Calculated properties

S substituting for Cu at the coincidence interface of Al-terminated θ-CuAl2(001) with Ti(0001), one solute per 1.08 nm² of interface, lattice-matched at 3:15 surface cells with a 15° twist, mismatch strain of 0.1% and -3.6% taken up by Ti / r²SCAN (remark: not checked against measurements; an idealized interface, with no sites tried inside the Ti; the partner has distorted; the host has moments that may be an artifact; the interface was relaxed in a higher electronic state; the solute relaxes over 1 Å off that site) / segregation energy from its most stable form, off the lattice sites beside an empty Cu site, in bulk CuAl2 (negative if bound) (most stable site) -2.33 eV